DFT results

- B₄Se₄Cl₃F (space group Amm2): r²SCAN+D4 directionally averaged hole effective mass (harmonic mean) 0.782 mₑ, enthalpy of mixing ΔH_mix from the Amm2 end members BSeF and BSeCl -2.667 meV/atom
- SnGe₅N₈ (space group F4̄3m): BEEF-vdW (remark: doubtful) directionally averaged hole effective mass (harmonic mean) 1.010 mₑ
- Lu₂S₂Te (space group Immm): TASK directionally averaged hole effective mass (harmonic mean) 0.369 mₑ
- Ag₂PbSiS₂Se₂ (space group Fmm2): r2SCAN directionally averaged hole effective mass (harmonic mean) 0.615 mₑ